formula, space group, system, functional, remark, result
"β-Si3N4 (0001) slab, Si-H coverage 6.0 nm⁻² and NH coverage 6.0 nm⁻²", -, "etch step (*N)2(*NH)SiH + HCl(g) → (*N)2(*NH)SiCl + H2(g) (HCl replacing H), supercell cross-section 1.50 nm²", HSE06-D3(BJ)//r2SCAN+rVV10, -, "lowest unoccupied level of the slab (after the step, with any gaseous product gone, relative to vacuum) -0.99 eV"
ordered Hf0.5Zr0.5O2, Pc, "Si_Hf, spin-polarized, total moment 1 μB at charge state -1 and 0 μB at charge state -2", HISS, -, mass-weighted displacement ΔQ between the charge states (-1/-2) 2.36 amu^½ Å; largest displacement of an atom between the charge states (-1/-2) 0.18 Å
amorphous HfO2 surface at a coverage of 6.7 F atoms per nm², -, "surface Hf atom (bonded to 3 O and 4 F, and to N of the adsorbate; 2.6 Å below the adsorbate-free surface's top heavy atom) beside intact adsorbed SiMe2(NMe2)2, adsorption density 0.84 nm⁻²", PBEsol ΔSCF on r2SCAN+rVV10 geometries, "its lab check passed, but had no case like this; one small patch, and a learned potential made the glass; the surface is metastable, as it has a lower form; its calibration, in a metal, may not carry over; less sure for a transition metal in a compound", "core-level Hf 4f7/2 binding energy (from the vacuum level of the adsorbate-free surface, calibrated to one measured line) 22.31 eV"
amorphous indium-gallium oxide (2:1 In:Ga), -, "O atom (neighbours In at 2.11 Å (which has 5 O), In at 2.12 Å (6 O), In at 2.29 Å (5 O), In at 2.57 Å (6 O); 2.57 Å from the defect) at an O vacancy (charge 0; the missing O was bonded to 3 In; nearest metals In at 1.6 Å, In at 1.9 Å, In at 2.3 Å, In at 3.3 Å and In at 3.5 Å), smeared by 1 eV, energy axis anchored to the peak position measured for ZnO", r2SCAN with half a core hole, such values missed their lab check; a learned potential made the glass, onset of the O K-edge absorption (where the cross-section reaches 0.25 Mb) 530.86 eV; centroid of the O K-edge absorption (over 528 to 548 eV) 537.61 eV; peak energy of the O K-edge absorption (1st of 4 peaks) 533.0 eV; peak energy of the O K-edge absorption (2nd of 4 peaks) 536.4 eV; peak energy of the O K-edge absorption (3rd of 4 peaks) 539.9 eV; peak energy of the O K-edge absorption (4th of 4 peaks) 545.6 eV
"SiO2(101) (α-cristobalite, 4.9 single silanols/nm²)", -, "reaction Sn-O-H* + InMe3 → Sn-O-InMe2* + CH4 (next cycle's ligand exchange; following O-H* + SnCl4 → O-SnCl3* + HCl and then O-SnCl3* + H2O → O-SnCl2(OH)* + HCl and then O-SnCl2(OH)* + H2O → O-SnCl(OH)2* + HCl and then O-SnCl(OH)2* + H2O → O-Sn(OH)3* + HCl; the grafted Sn is bonded to one O and one OH of the surface), slab area 1.63 nm² per cell", rev-vdW-DF2//r2SCAN+rVV10, r2SCAN+rVV10 missed its lab check on barriers; other bonds change too; the starting surface has a lower form, "activation barrier (from the adsorbed state) 0.50 eV; transition-state energy (relative to the separated reactants) -0.33 eV; reverse barrier (from the adsorbed products) 1.46 eV; overall barrier (largest rise from any state to a later one, desorption included) 0.50 eV"
4H-silicon carbide, -, "B_Si–Cl_C complex, 4H polytype, charge -1, spin 1/2, on the hexagonal site of C and the quasi-cubic site of Si, about C1 symmetry, nucleus: Si with 3 C at 1.83 to 1.84 Å and 1 Cl at 2.44 Å, with the most spin", HSE06, the isotropic part lacks core polarization, isotropic ²⁹Si hyperfine coupling a -107 MHz; axial ²⁹Si hyperfine coupling b (A∥ = a + 2b) -41.6 MHz
reaction Mo(CH2CHCH2)Cp(CO)2* → Mo(CH2CCH2)Cp(CO)2* + H* on Mo(321) precovered with 10.8 NH per nm², -, cell cross-section 1.67 nm^2, harmonic transition-state theory on rev-vdW-DF2, "this method missed its lab check on clean surfaces' barriers; may be too fast, as any rise to the separated fragments isn't counted", "log10 of the reaction probability per collision from the gas (300 °C, if the layer doesn't block it) -8.3"
clean α-Al2O3(1-102) surface, -, "etch step PF3(g) → F (on 1 Al) + PF2 (on 2 Al and 1 O) (PF3 breaking its P-F bond), supercell cross-section 1.22 nm²", r2SCAN+rVV10, the saddle covers only a later part of the step; so low a frequency is only rough, lower bound on the transition state's imaginary frequency 48 cm-1
elementary step Si2H6* → SiH3SiH2* + H* on the Ni/Si-terminated NiSi(111) surface precovered by 1.3 iPr-amd nm⁻², -, "1.54 nm² cell, iPr-amd: N,N'-diisopropylacetamidinate", harmonic transition-state theory on r2SCAN+rVV10//rev-vdW-DF2, "the same calculation in rev-vdW-DF2 missed its lab check on clean surfaces' barriers; an adsorbed state may be short-lived; the layer rearranges into a higher form than its reference, and a lower one may exist; the barrier may be far too high, as the top wasn't joined to the reactant; no saddle, as the path falls straight to the products", log10 of the forward rate constant in s⁻¹ (200 °C) 12.9; log10 of the forward rate constant in s⁻¹ (300 °C) 12.7; log10 of the forward rate constant in s⁻¹ (400 °C) 12.6
fcc Cu Σ5(310)[001] STGB (Mn on a host site at the boundary), -, "1 Mn atom per 0.20 nm² of GB, loaded normal to the GB at 0 K, lateral dimensions fixed, 40-site bicrystal, minimum width 3.6 Å, GB spacing 12 Å, strain relative to the clean bicrystal length, tension positive", PBEsol, -, normal stress (at 0% strain) -0.2 GPa; normal stress (at 3% strain) 5.2 GPa; normal stress (at 6% strain) 9.5 GPa; normal stress (at 9% strain) 13.2 GPa; normal stress (at 12% strain) 16.4 GPa; normal stress (at 15% strain) 18.8 GPa
dmpd adsorbed on Ru(10-15) precovered with 13.3 O per nm², -, "1.35 nm² cell, dmpd: 2,4-dimethylpentadienyl", rev-vdW-DF2, "the layer rearranges into a higher form than its reference, and a lower one may exist; the search may have missed a lower arrangement of the layer", net Bader charge on the adsorbate 0.33 e; work function change on adsorption -1.21 eV; highest harmonic wavenumber of the adsorbate 3151 cm-1
amorphous In-Ga-Zn oxide (In:Ga:Zn = 3:1:2), -, "Ga atom (with a share of the trapped electrons; neighbours O at 1.87, 1.88 and 1.98 Å; nearest metal In at 2.64 Å; 1.83 Å from the defect) at an O vacancy (charge 0; the missing O was bonded to 2 In, 1 Ga and 1 Zn; nearest metals In at 1.7 Å, Ga at 1.8 Å, In at 2.7 Å, Zn at 2.7 Å and Ga at 3.6 Å)", r2SCAN, a learned potential made the glass, gain of s electrons in the atom's sphere (relative to the same atom without the defect) 0.10
elementary step CHOH* → HCO* + H* at the Al/Ru-terminated (110) surface of RuAl, -, -, rev-vdW-DF2, not checked against measurements, reaction energy (each species adsorbed separately) -0.90 eV
zinc blende AlN doped with 8.33% Fe on the cation sites, -, "fully relaxed, single Al44Fe4N48 SQS", HSE06 on r2SCAN+rVV10 geometries, not checked against measurements, energy relative to the wurtzite phase 49.9 meV per formula unit
amorphous indium-gallium oxide (1:5 In:Ga), -, "H atom (neighbours Ga at 1.64 Å (which has 3 O), Ga at 1.79 Å (4 O); nearest O at 2.49 and 2.70 Å) at an O vacancy holding one H (charge +1; as H on metal; the missing O was bonded to 1 In and 2 Ga; nearest metals Ga at 1.7 Å, Ga at 1.8 Å, In at 2.6 Å, Ga at 3.3 Å and In at 3.7 Å)", r2SCAN, "such values missed their lab check, which had only other elements; a learned potential made the glass", quadrupole coupling C_Q of ²H 0.100 MHz; field-gradient asymmetry η 0.02
the reaction SiHBr* → SiH* + Br* on Si-terminated Mo5Si3(110), -, -, r2SCAN+rVV10//rev-vdW-DF2, not checked against measurements, reaction energy (each species adsorbed separately) -0.55 eV